Calculated properties

Task: estimate the PBEsol result for Ba2CdN2 (I4/mmm, tetragonal) (uniaxial strain ε = +0.5% along [110]) (remark: doubtful).
Answer: directional harmonic mean hole mass ⟨1/m_h*⟩⁻¹ 0.666 mₑ